Calculated properties

DFT (r2SCAN) gives Cu2Te (space group Pmmn) a compression modulus of 46 GPa.

DFT (r2SCAN) predicts that a (100)-oriented surface of orthorhombic calcium metastannate has a γ_surf of 1.49 J/m2.